First-principles data

crystal	space group	method	result
orthorhombic CsO6PuTa	Imma	r2SCAN shifted to the HSE06 gap	refractive index along the a axis at 589 nm 2.24; refractive index n along [010] at λ = 589 nm 2.27; nc(589 nm) 2.21
monoclinic BSe3Sr	P21/c	r2SCAN+rVV10 shifted to the HSE06 gap	n(589 nm, E ⊥ ab) 2.49; refractive index along the a axis at 589 nm 2.73; refractive index n along [010] at λ = 589 nm 4.36
tetragonal AuGaSe2	I-42m	r2SCAN+rVV10 shifted to the HSE06 gap	refractive index for 589 nm light polarised normal to the c axis 3.01; nc(589 nm) 2.94
monoclinic Cr2S8TlV3	Cm	r2SCAN shifted to the HSE06 gap	refractive index n along [010] at λ = 589 nm 2.97; n(589 nm, E ⊥ ab) 3.54; refractive index along the a axis at 589 nm 4.23
tetragonal O4VZr	I41md	r2SCAN+U shifted to the HSE06 gap	refractive index for 589 nm light polarised normal to the c axis 2.74; nc(589 nm) 2.80
CuZn2TeO6	P21/c	r2SCAN shifted to the HSE06 gap	index of refraction at 589 nm for light polarized 8° from the c-axis 1.98; refractive index at 589 nm nearly normal to the bc plane 2.12; refractive index n along [010] at λ = 589 nm 2.13
Ba2Mg2B2TeO10	Cmce	r2SCAN shifted to the HSE06 gap	refractive index along the a axis at 589 nm 1.78; refractive index n along [010] at λ = 589 nm 1.81; nc(589 nm) 1.81
monoclinic Ga2SSeTe	Cc	r2SCAN+rVV10 shifted to the HSE06 gap	refractive index at 589 nm for light polarized at 4° to a 2.95; refractive index n along [010] at λ = 589 nm 3.09; index of refraction at 589 nm almost perpendicular to the ab-plane 3.13
triclinic LaN3Pu	P-1	r2SCAN shifted to the HSE06 gap	index of refraction at 589 nm for light polarized 53° from the c-axis 3.18; refractive index at 589 nm for light polarized at 16° to a 3.49; index of refraction at 589 nm for light polarized 54° from the c-axis 4.34
trigonal O6PaPuV	P-31c	r2SCAN shifted to the HSE06 gap	refractive index for 589 nm light polarised normal to the c axis 3.23; nc(589 nm) 2.34
CaAl2O(BO3)2	R-3c	r2SCAN shifted to the HSE06 gap	refractive index for 589 nm light polarised normal to the c axis 1.56; nc(589 nm) 1.51
trigonal FK2O2Rh	P-3m1	r2SCAN shifted to the HSE06 gap	refractive index for 589 nm light polarised normal to the c axis 2.21; nc(589 nm) 1.87
monoclinic Cr3NaO8	C2/m	r2SCAN+U shifted to the HSE06 gap	index of refraction at 589 nm for light polarized 15° from the c-axis 2.26; refractive index at 589 nm for light polarized at 17° to a 2.30; RI (λ = 589 nm, close to the ac-plane normal) 2.34
triclinic CuGe12P3Si16	P1	r2SCAN shifted to the HSE06 gap	refractive index at 589 nm for light polarized at 23° to a 4.32; index of refraction at 589 nm for light polarized 38° from the c-axis 4.47; refractive index n at 51° from [010] (λ = 589 nm) 4.48
monoclinic BiO4Ta	Cm	r2SCAN shifted to the HSE06 gap	index of refraction at 589 nm for light polarized 21° from the c-axis 2.18; refractive index n along [010] at λ = 589 nm 2.19; refractive index at 589 nm for light polarized at 25° to a 2.23
monoclinic CsGeO5Pa	C2/c	r2SCAN shifted to the HSE06 gap	refractive index at 589 nm for light polarized at 14° to a 1.82; refractive index n along [010] at λ = 589 nm 1.86; index of refraction at 589 nm for light polarized 13° from the c-axis 1.88